Calculated properties

the reaction H2O* + O* → 2 OH* on Ru(10-15)
functional: harmonic transition-state theory on rev-vdW-DF2
remark: this method missed its lab check on barriers; the barrier may be too low, as DFT didn't follow the whole path
log10 of the forward rate constant in s⁻¹ (200 °C, per site at unit coverages): 7.6
log10 of the forward rate constant in s⁻¹ (300 °C, per site at unit coverages): 8.2
log10 of the forward rate constant in s⁻¹ (400 °C, per site at unit coverages): 8.7
log10 of the backward rate constant in s⁻¹ (300 °C, per site at unit coverages): 5.0